Computed values

Task: estimate the OFR2 result for Zr₃NbMg₂C₂ in #187 (remark: doubtful: it includes the strain energy of another functional's geometry).
Answer: energy relative to the P3m1 ordering with 17% unlike pairs -6.862 meV/atom